DFT results

1. AlYO3 (R32): DFT (PBE) static dielectric constant 19 [lab value: AlYO3 (phase not stated): static permittivity 16 (77 K, at 10 GHz)]
2. NaCl-type CaSe: PBE+D3 static dielectric constant 12 [lab value: static permittivity 7.8]